We ran r2SCAN+rVV10 on glassy Ag10Ge20Te20Se50 (at.%) (remark: a learned potential made the glass) and found that its mass density is 5.192 g/cm³, its modulus of elasticity in tension is 23.0 GPa, its mean coordination number is 2.95, its average nearest-neighbor bond length is 2.553 angstrom and its per-atom formation energy is -0.0725 eV per atom.

When amorphous Zn58Ge23W19 oxide is calculated with r2SCAN+rVV10 (remark: a learned potential made the glass), the mass density is 5.664 g/cm³, the modulus of elasticity in tension is 71.6 GPa, the cation coordination number (mean) is 4.48, the average nearest-neighbor bond length is 1.904 angstrom and the per-atom formation energy is -1.83 eV per atom.